According to SevenNet-0 (machine-learned potential), Pt<sub>3</sub>PdSi<sub>4</sub> (platinum palladium silicide) (space group Pm, No. 6) (ε<sub>biax</sub> = -1.2% in the (100) plane) has an energy relative to the unstrained cell of 2.361 meV/atom and a mean in-plane stress, positive in tension of -2.051 GPa.

At the PET-OMat-S (machine-learned potential) level, EuTe (europium telluride) (space group Fm-3m, No. 225) (uniaxial [111] strain of +2%, laterally clamped) shows an energy relative to the unstrained cell of 2.306 meV/atom and a uniaxial stress, positive in tension of 1.052 GPa.

At the PET-MAD-S 1.6 (machine-learned potential) level, intermetallic ZnBi (space group Pbca, No. 61) (ε<sub>biax</sub> = +4.5% in the (001) plane) shows an energy relative to the unstrained cell of 22.65 meV/atom and a mean in-plane stress, positive in tension of 2.828 GPa.

At the PET-OMat-S (machine-learned potential) level, Sc<sub>2</sub>O<sub>3</sub> (scandium oxide) (space group R-3c, No. 167) (-2% uniaxial strain parallel to [1-100]) shows an energy relative to the unstrained cell of 3.262 meV/atom and a uniaxial stress, positive in tension of -4.336 GPa.

At the SevenNet-l3i5 (machine-learned potential) level, rhombohedral BiFe2O6Ti (space group R3) (+1.5% equibiaxial strain in (0001)) shows an energy relative to the unstrained cell of 4.233 meV/atom and a mean in-plane stress, positive in tension of 3.720 GPa.

At the PET-OMAD-S (machine-learned potential) level, Ti<sub>3</sub>CN<sub>2</sub> (space group P-3m1, No. 164) ((11-20) biaxial strain, ε<sub>∥</sub> = +1.5%, ε<sub>⊥</sub> = 0) shows an energy relative to the unstrained cell of 8.167 meV/atom and a mean in-plane stress, positive in tension of 8.707 GPa.

At the PET-OMat-S (machine-learned potential) level, a 2D sheet of GaTe (gallium telluride) (isotropic in-plane strain of -0.5%) shows an energy relative to the unstrained cell of 0.329 meV/atom and a mean in-plane stress, positive in tension of -0.255 N/m.

According to EAM (force field), ordered W<sub>0.2</sub>Mo<sub>0.8</sub> (space group I4/m, No. 87) (ε<sub>biax</sub> = +0.5% in the (100) plane) has an energy relative to the unstrained cell of 1.207 meV/atom and a mean in-plane stress, positive in tension of 2.434 GPa.

At the PBE+D3(BJ) level, WS<sub>2</sub> (tungsten sulfide) (space group P6<sub>3</sub>/mmc, No. 194) (uniaxial [11-20] strain of +2%, laterally clamped) shows an energy relative to the unstrained cell of 5.215 meV/atom and a uniaxial stress, positive in tension of 4.670 GPa.

At the MEAM (force field) level, Fe3CoNi (space group Fmm2) (-3.6% biaxial strain in the (100) plane, other dimensions held) shows an energy relative to the unstrained cell of 40.81 meV/atom and a mean in-plane stress, positive in tension of -17.25 GPa.

At the r2SCAN level, GeSi3O8 (space group C2/m) (+2% biaxial strain in the (010) plane) (remark: doubtful) shows an energy relative to the unstrained cell of 9.190 meV/atom.

According to SevenNet-0 (machine-learned potential), layered perovskite NiK<sub>2</sub>F<sub>4</sub> (+4.5% shear, axes [100] and [001]) has an energy relative to the unstrained cell of 1.542 meV/atom and a shear stress of 0.710 GPa.

At the PBE+D3(BJ) level, ordered In<sub>0.75</sub>Ga<sub>0.25</sub>Se<sub>0.75</sub>S<sub>0.25</sub> (space group P3m1, No. 156) (ε<sub>biax</sub> = -4.5% in the (0001) plane) shows an energy relative to the unstrained cell of 35.09 meV/atom and a mean in-plane stress, positive in tension of -4.754 GPa.

At the GFN1-xTB (tight binding) level, Ga4AlP5 (space group Imm2) (-1.2% biaxial strain in the (001) plane) shows an energy relative to the unstrained cell of 2.202 meV/atom and a mean in-plane stress, positive in tension of -1.340 GPa.

According to PBEsol, Sr<sub>2</sub>BN<sub>2</sub>Br (space group R-3m, No. 166) ((0001) biaxial strain, ε<sub>∥</sub> = -3%, ε<sub>⊥</sub> = 0) has an energy relative to the unstrained cell of 15.93 meV/atom and a mean in-plane stress, positive in tension of -4.160 GPa.

According to PET-OMAD-S (machine-learned potential), Cd4Zn2S3Se3 (space group P3m1) (-0.75% biaxial strain in the (0001) plane) has an energy relative to the unstrained cell of 0.803 meV/atom and a mean in-plane stress, positive in tension of -0.711 GPa.

According to MACE-MPA-0 (machine-learned potential), HfTi<sub>2</sub>IrSi<sub>4</sub> (hafnium titanium iridium silicide) (space group Pm, No. 6) (ε<sub>biax</sub> = +1.2% in the (001) plane) has an energy relative to the unstrained cell of 2.361 meV/atom and a mean in-plane stress, positive in tension of 2.084 GPa.

At the r2SCAN+D3(BJ) level, diamond (C) (ε<sub>biax</sub> = +1% in the (111) plane) shows an energy relative to the unstrained cell of 4.093 meV/atom and a mean in-plane stress, positive in tension of 12.44 GPa.

According to GFN1-xTB (tight binding), ordered In<sub>0.625</sub>Al<sub>0.375</sub>P<sub>0.875</sub>As<sub>0.125</sub> (space group Cm, No. 8) (ε<sub>biax</sub> = +1.5% in the (001) plane) has an energy relative to the unstrained cell of 2.525 meV/atom and a mean in-plane stress, positive in tension of 1.090 GPa.

According to PET-OMAD-S (machine-learned potential), ordered Cd<sub>0.5</sub>Hg<sub>0.5</sub>S<sub>0.5</sub>Se<sub>0.5</sub> (space group P3m1, No. 156) (ε<sub>biax</sub> = -2% in the (0001) plane) has an energy relative to the unstrained cell of 5.855 meV/atom and a mean in-plane stress, positive in tension of -1.766 GPa.

According to MACE-MPA-0 (machine-learned potential), ordered Ge<sub>0.5625</sub>Si<sub>0.4375</sub> (space group P3m1, No. 156) ((10-10) biaxial strain, ε<sub>∥</sub> = +1.5%, ε<sub>⊥</sub> = 0) has an energy relative to the unstrained cell of 5.756 meV/atom and a mean in-plane stress, positive in tension of 2.698 GPa.

According to r2SCAN, ScTlS<sub>2</sub> (scandium thallium sulfide) (space group P6<sub>3</sub>/mmc, No. 194) (ε<sub>biax</sub> = +1% in the (10-10) plane) has an energy relative to the unstrained cell of 1.630 meV/atom and a mean in-plane stress, positive in tension of 1.112 GPa.

At the PET-OMAD-S (machine-learned potential) level, Hg3SeTe2 (space group P3m1) (-1.2% uniaxial strain along [0001]) shows an energy relative to the unstrained cell of 0.652 meV/atom and a uniaxial stress, positive in tension of -0.546 GPa.

At the GFN1-xTB (tight binding) level, wurtzite BeTe (+0.75% uniaxial strain parallel to [11-20]) shows an energy relative to the unstrained cell of 0.572 meV/atom and a uniaxial stress, positive in tension of 1.127 GPa.

At the PET-MAD-S 1.6 (machine-learned potential) level, Ga2SbAs (space group P-4m2) (+3.38% shear strain between [100] and [001]) shows an energy relative to the unstrained cell of 4.596 meV/atom and a shear stress of 1.630 GPa.

At the PBEsol level, TiAl3-type Pt<sub>3</sub>V (uniaxial [110] strain of -3%, laterally clamped) (remark: doubtful) shows an energy relative to the unstrained cell of 22.67 meV/atom.

According to PET-MAD-S 1.6 (machine-learned potential), ZrWB<sub>4</sub> (zirconium tungsten boride) (space group P-6m2, No. 187) (+3.6% shear, axes [1-100] and [0001]) has an energy relative to the unstrained cell of 7.349 meV/atom and a shear stress of 6.537 GPa.

At the PET-OMat-S (machine-learned potential) level, Si2CGe (space group Cm) (-2.4% biaxial strain in the (010) plane) shows an energy relative to the unstrained cell of 14.09 meV/atom and a mean in-plane stress, positive in tension of -6.411 GPa.

According to Stillinger-Weber (force field), 8H-ZnS (space group P6<sub>3</sub>mc, No. 186) (ε<sub>biax</sub> = +1.6% in the (0001) plane) has an energy relative to the unstrained cell of 2.930 meV/atom and a mean in-plane stress, positive in tension of 1.479 GPa.

According to EAM (force field), intermetallic PdNi<sub>6</sub>Al (space group P4/mmm, No. 123) (ε<sub>biax</sub> = -1.6% in the (001) plane) has an energy relative to the unstrained cell of 3.002 meV/atom and a mean in-plane stress, positive in tension of -2.623 GPa.

According to PET-OMat-S (machine-learned potential), Zn<sub>2</sub>Mg<sub>2</sub>Si<sub>4</sub>P<sub>3</sub>N<sub>5</sub> (space group P1, No. 1) (-1% uniaxial strain parallel to [100]) has an energy relative to the unstrained cell of 1.079 meV/atom and a uniaxial stress, positive in tension of -2.405 GPa.

At the PET-OMAD-S (machine-learned potential) level, GaInNAs (space group P3m1, No. 156) (uniaxial [0001] strain of +2.4%, laterally clamped) shows an energy relative to the unstrained cell of 5.671 meV/atom and a uniaxial stress, positive in tension of 3.832 GPa.